At the HSE06 level, orthorhombic Cu<sub>2</sub>ZnGeSTe<sub>3</sub> in Amm2 (6 GPa) shows a calculated electronic band gap of 0.00 eV. According to r2SCAN, Cd2HgS3 in I4/mmm has a volume of 20.7 Å³/atom. According to r2SCAN, orthorhombic Co<sub>2</sub>InAg<sub>3</sub>Ru<sub>4</sub> in Amm2 has an enthalpy of formation of 0.27 eV atom⁻¹. According to r2SCAN, orthorhombic MnPt<sub>4</sub>CoNi<sub>3</sub> in Imm2 has a volume of 13.3 Å³/atom. At the PBEsol level, hexagonal radium oxide in P6<sub>3</sub>/mmc shows a compression modulus of 69 GPa. According to r2SCAN, rhombohedral HgAg<sub>4</sub>As<sub>2</sub> in R-3m has a volume of 19.2 Å³/atom. According to PBEsol, orthorhombic BaSrZr<sub>2</sub>O<sub>6</sub> in Pmm2 has a static relative permittivity of 117.8. According to r2SCAN, tetragonal K<sub>2</sub>SCl<sub>4</sub>I<sub>2</sub> in I4/mmm has a ρ<sub>calc</sub> of 3.043 g/cc, a ⟨d<sub>NN</sub>⟩ of 2.711 Å, an a-axis length of 7.353 Å, a unit-cell parameter c of 10.21 Å and a mean S-site bond distance (CN = 4) of 2.331 Å. At the r2SCAN level, tetragonal Ni<sub>4</sub>PtAl<sub>3</sub> in P4/mmm shows a volume of 12.0 Å³/atom. According to LAK, Cd2Al3GaTe8 in C2 (remark: doubtful: it includes the strain energy of another functional's geometry) has an enthalpy of formation of -0.53 eV atom⁻¹. According to PBEsol, tetragonal NbAu in P4/mmm (remark: doubtful: two programs disagree under PBEsol) has an optical reflectivity at a wavelength of 589 nm of 60.45 %, an optical constant n at 589 nm of 2.207, an extinction coefficient at 589 nm of 3.469, an optical constant n at 193 nm of 2.196 and an extinction coefficient at 193 nm of 2.452. At the LAK level, rhombohedral ZrMoCN in R3m (remark: doubtful: it includes the strain energy of another functional's geometry) shows an enthalpy of formation of -0.76 eV atom⁻¹. According to r2SCAN, Ba2BiTaO6 in R-3 (at 2 GPa) has a 50th-percentile optical transition energy of 7.211 eV. At the HSE12s level, Fe4Co4SiGe3 in Cc shows a calculated electronic band gap of 0.00 eV. According to SevenNet-0 (machine-learned potential), orthorhombic KGaOS in Pmm2 (remark: without LO-TO splitting) has an ω<sub>max</sub>(Γ) of 409 1/cm. At the r2SCAN level, tetragonal YScMg<sub>6</sub> in P4/mmm shows a volume of 24.0 Å³/atom. According to PBEsol, Ru2As3N in Pm has a density of states within about 0.2 eV of the Fermi energy of 0.178 states/eV per atom. According to SevenNet-0 (machine-learned potential), hexagonal Ba<sub>6</sub>AlBiSb in P-6 (remark: doubtful: it relaxed to a cell whose proportions differ from the given one's by over 8%) has a volume of 43.8 Å³/atom. At the HSE06 level, orthorhombic Mn<sub>2</sub>Co<sub>3</sub>NiAu<sub>2</sub>N in Fmm2 shows a total magnetic moment per atom of 1.61 μB/atom. At the WC level, tetragonal HgFe in P4/mmm (remark: not the ground state) shows an enthalpy of formation of 0.52 eV atom⁻¹. At the PBEsol level, monoclinic ordered NbAs<sub>0.5</sub>P<sub>0.5</sub> in Cm (ε_[001] = +3%, uniaxial) shows a calculated electronic band gap of 0.00 eV. According to PET-MAD-S 1.6 (machine-learned potential), trigonal Cu<sub>6</sub>Hf<sub>2</sub>TaAs<sub>6</sub> in P-31m has a compression modulus of 120 GPa. At the BEEF-vdW level, cubic Sb<sub>2</sub>Ga<sub>2</sub>PAs<sub>3</sub> in F-43m shows a volume of 29.4 Å³/atom. At the PBEsol level, tetragonal RhNi<sub>6</sub>Au in P4/mmm shows a volume of 11.7 Å³/atom. At the PBEsol level, rhombohedral VMn<sub>3</sub>Se<sub>6</sub> in R-3 (biaxial ε<sub>∥</sub> = +0.8%, (0001) plane) shows a volume of 18.0 Å³/atom. At the PET-OMat-S (machine-learned potential) level, tetragonal PbHg<sub>4</sub>S<sub>5</sub> in I-4m2 shows a volume of 28.7 Å³/atom. At the r2SCAN level, tetragonal Pd<sub>12</sub>AuGe<sub>3</sub> in P4/mmm shows a volume of 15.1 Å³/atom. At the M11 level, ZnHgSSe in P3m1 (-4.5% biaxial strain in the (10-10) plane, other dimensions held) shows a calculated minimum direct band gap of 5.838 eV. At the rVV10 level, monoclinic MnSnSe<sub>4</sub> in P2/m (ferromagnetic alignment) shows a calculated electronic band gap of 0.00 eV. According to r2SCAN, Dy6Al2O in Fm-3m has an enthalpy of formation of -0.90 eV atom⁻¹. At the RS-DDH level, rhombohedral PbBiSbB<sub>2</sub>O<sub>7</sub> in R3 (fixed BaBiSbB<sub>2</sub>O<sub>7</sub> cell) shows a calculated electronic band gap of 3.58 eV. According to evGW@r2SCAN, tetragonal Na<sub>2</sub>HgGeS<sub>4</sub> in I-42m has a calculated minimum direct band gap of 3.434 eV.